DFT results

According to rVV10, Sr₃Bi₂Se₄Te₂ (space group R-3m) has a harmonic mean of the directional hole effective masses of 0.623 m0, a Voigt–Reuss–Hill shear modulus of 22.47 GPa, a polycrystalline Young's modulus (Hill) of 56.30 GPa, an elastic tensor component C11 of 73.67 GPa and an elastic tensor component C12 of 20.75 GPa. At the GGA-PBEsol level, the lead hafnium zirconium oxide Pb₂Hf₂ZrO₈ (space group C2/m) shows a harmonic mean of the directional hole effective masses of 0.753 m0. At the vdW-DF-cx level, C5H7N11O6 (space group P-1) (at 0.5 GPa) (remark: doubtful) shows a harmonic mean of the directional hole effective masses of 4.667 m0. According to GLLB-SC, the rubidium telluride RbTe (space group P-62m) has a harmonic mean of the directional hole effective masses of 1.630 m0. According to r²SCAN+D3(BJ), CO₂ (carbon dioxide) (space group P4₂/mnm) (remark: doubtful) has a harmonic mean of the directional hole effective masses of 3.454 m0. At the r²SCAN level, Cs₅CoSeO₂ (space group P4/mmm) (remark: doubtful) shows a harmonic mean of the directional hole effective masses of 6.895 m0. According to rVV10, C20H10N4O2 (space group P-1) (at 3 GPa) has a harmonic mean of the directional hole effective masses of 2.411 m0. At the r²SCAN+D3(BJ) level, C₁₀H₆Te₂ (space group P-1) (-1.2% biaxial strain in the (001) plane) shows a harmonic mean of the directional hole effective masses of 1.586 m0, a strain energy per atom of 0.271 meV/atom and an average of the two in-plane principal stresses (tension taken as positive) of -0.314 GPa.